{"compound": "magnesium oxide", "system": "N–Na complex (N_O–Na_Mg), charge +1, spin 1/2, about Cs symmetry, nucleus: Mg with 6 O at 2.04 to 2.26 Å, 3.01 Å from the atom with the most spin, mean of 2 alike", "method": "r²SCAN on HSE06 geometries", "remark": "this charge is never the stable one; the isotropic part lacks core polarization", "isotropic HFCC of magnesium-25 [MHz]": -1.88, "²⁵Mg axial hyperfine parameter b (A∥ = a + 2b) [MHz]": -0.34}